First-principles data

r2SCAN+rVV10 predicts that orthorhombic antipolar HfO$_{2}$ (space group No. 61, Pbca) containing cerium on 6.25% of its cation sites (lattice-matched to the polar phase's (111) plane under -3% biaxial strain, own minimum-energy orientation, cation disorder from a single Hf$_{30}$Ce$_{2}$O$_{64}$ SQS) has an effective coordination number of Ce of 6.7, a mean bond length of Ce of 2.234 Å, an effective coordination number of Hf of 6.8, a mean bond length of Hf of 2.114 Å, an effective coordination number of O of 3.4 and a mean bond length of O of 2.118 Å. a collision-limit estimate on r2SCAN-D4//PBE0-D3(BJ) predicts that the gas-phase reaction [Ga(OH)]2 → 2 Ga(OH) (remark: not checked against measurements) has a log10 of an upper bound on the high-pressure rate constant in s⁻¹ (200 °C) of 4.7, a log10 of an upper bound on the high-pressure rate constant in s⁻¹ (300 °C) of 7.0 and a log10 of an upper bound on the high-pressure rate constant in s⁻¹ (400 °C) of 8.6. transition-state theory on r2SCAN+rVV10 predicts that the reaction [C5H7O2]* + HfI4 → I* + [C5H7O2]HfI3* at a full inhibitor layer of acetylacetone (enol) (bound by Hacac + OH* → C5H7O2* + H2O; 3.3 per nm²), less one molecule per cell, on amorphous HfO$_{2}$ film surface with an areal OH density of 6.7/nm² (surface cell area 1.19 nm², p = 10 Pa) (remark: not checked against measurements; from a constrained structure, not a true saddle; one patch of a glass that a learned potential made; the constraint may raise the top; with estimated vibrations) has a log10 of the prefactor of the reaction from the adsorbed state in s⁻¹ (250 °C) of 13.1 and a log10 of the rate constant of the reaction from the adsorbed state in s⁻¹ (250 °C) of -7.5. r²SCAN gives a Cu atom occupying a Ga lattice site (Cu$_\text{Ga}$) in monoclinic gallium sesquioxide (Ga sublattice position coordinated by 6 O atoms, mean separation 2.00 Å, total spin magnetization 2 μB (charge state 0), 1 μB (charge state -1)) (remark: such barriers missed their lab check, and real ones can be far lower) a Marcus capture barrier (electron capture at charge 0) of 0.04 eV.